First-principles data

BEEF-vdW run on Zr4FeAg, (110) film, about 9 Å thick, with Ta for the outermost Zr finished: work function = 3.9 eV